First-principles data

Calculations on ZnMg2As2P4 (space group P-42m) with PET-MAD-S 1.6 (machine-learned potential) (remark: doubtful: the cell and its end members may not have kept one structure) yield a mixing energy relative to Mg3As2P4 and Zn3As2P4 in the P-43m structure of 3.180 meV atom⁻¹.